| compound | case | functional | remark | thermochemical reaction threshold ΔE(0 K) [eV] |
|---|---|---|---|---|
| the gas-phase dissociative ionization e⁻ + MoCpBr2 → MoBr2⁺ + Cp + 2 e⁻ | - | ωB97M-V//ωB97X-D3(BJ) | not checked against measurements | 12.39 |
| the gas-phase dissociative electron attachment e⁻ + Ru(cod)(CO)2 → Ru(CO)2⁻ + cod | cod: 1,5-cyclooctadiene | ωB97M-V//ωB97X-D3(BJ) | not checked against measurements | 1.47 |
| gas-phase dissociative ionization e⁻ + HfCpBr2 → HfCpBr + Br⁺ + 2 e⁻ | - | PBE0-D3(BJ)//ωB97X-D3(BJ) | not checked against measurements; a ground state's spin is unsure | 16.36 |
| the gas-phase dissociative ionization e⁻ + B(NH2) → B + NH2⁺ + 2 e⁻ | - | r2SCAN-D4//ωB97X-D3(BJ) | not checked against measurements | 16.51 |
| reaction MnBr₃(g) + e⁻ → MnBr₂⁺(g) + Br⁻(g) + e⁻ | - | CCSD(T)//ωB97X-D3(BJ) | not checked against measurements | 8.13 |
| gas-phase dissociative ionization e⁻ + SiF3(acac) → SiF3⁺ + acac + 2 e⁻ | acac: acetylacetonato | r2SCAN-D4//ωB97X-D3(BJ) | not checked against measurements | 13.84 |
| gas-phase ion-pair formation e⁻ + SiMe2(NHMe) → SiMe(NHMe)⁺ + CH3⁻ + e⁻ | - | PBE0-D3(BJ)//ωB97X-D3(BJ) | not checked against measurements | 9.80 |
| dissociative attachment process e + AsOCl₂ → O⁻ + AsCl₂ in the gas phase | - | PBE0-D3(BJ)//ωB97X-D3(BJ) | not checked against measurements | 1.88 |